DFT results

crystal & space group & theory & V/N [Å3/atom] \\
\hline
GdInO$_{2}$ & C2/c, No. 15 & r2SCAN meta-GGA & 17.0 \\
Gd$_{2}$Ni$_{2}$O$_{5}$ & P-1, No. 2 & r²SCAN+U & 12.8 \\